Calculated properties

When LiAu$_{2}$PS$_{4}$ (I222) is calculated with r2SCAN+D4, the static k value is 8.

We ran r2SCAN meta-GGA on NaZn$_{4}$As$_{3}$ (R-3m) and found that its static k value is 34.